First-principles data

At the DFT-PBEsol level, the W impurity on the (0001) surface of elemental ruthenium (P6<sub>3</sub>/mmc) ((01-19) vicinal, no reconstruction, step B (close-packed, triangular microfacet), alternating A/B steps, average terrace width 10.5 Å, first-layer W_Ru at mid-terrace, 1 W/8.1 Å of step) shows a magnetic moment of W of 0.0 μB.

According to PBEsol on r²SCAN geometries, W diffusion via vacancies in iridium monosilicide (Pnma) (Ir sublattice, paired with V_Ir, lattice parameters b < a < c) has a magnetic moment of W (at the transition state) of 0.22 μB.